DFT results

| crystal | symmetry | system | experimental value | functional | result |
|---|---|---|---|---|---|
| Ir₄Se₃SF₄ | R3m | - | - | rVV10 | electron effective mass 1.09 m_e |
| TlRb₃Cl₄ | I4/mmm | - | - | r2SCAN meta-GGA | atomic volume 35.3 Å³/atom |
| Eu2O2Se | P-3m1 | -1% uniaxial strain along [11-20] | - | SCAN+rVV10 | calculated bandgap 0.00 eV |
| scheelite NbLuO₄ | I4₁/a | - | - | HSE06 hybrid DFT | atomic volume 12.0 Å³/atom |
| Au2O3 | Fdd2 | - | formation enthalpy = -13 kJ/mol, or -0.0269 eV/atom | HSE06 hybrid DFT | heat of formation 0.07 eV/atom |
| In2MnZnF6 | Fm-3m | -1% biaxial strain in the (110) plane | - | OFR2 | largest local spin magnetic moment μ_spin 4.562 Bohr magnetons |
| AgBiW2O8 | P-1 | - | - | DFT (PBEsol) | incompressibility 87 GPa |
| Sn₃N₄ | Pnma | on the lattice of Zr3N4 | unstrained Sn3N4 (γ, spinel, Fd-3m): band gap = 1.6 eV (direct, approximate) | HSE06 hybrid DFT | calculated minimum direct band gap 1.428 eV |